B2GP-PLYP-D3(BJ)//ωB97X-D3(BJ) gives gaseous AlO2 (name: aluminium dioxide) (remark: not checked against measurements) a vertical ionization potential of 10.48 eV, an electron affinity (vertical) of 4.09 eV, an electron affinity (adiabatic) of 4.23 eV and an anion VDE of 4.40 eV.

HISS gives O_i in a-In-Zn-O (In:Zn = 1:2) (at a site where it rests at charge 0 as a peroxide ion, with O bonded to Zn at 2.00 Å, Zn at 2.07 Å, In at 2.24 Å, and O bonded to In at 2.19 Å, In at 2.51 Å) (remark: a learned potential made the glass; not checked against measurements, and a related check on crystals missed; a single hole may be bound too weakly; one site in one model; a lower form of another sort isn't counted) an effective two-electron correlation energy (U_eff) of -1.64 eV.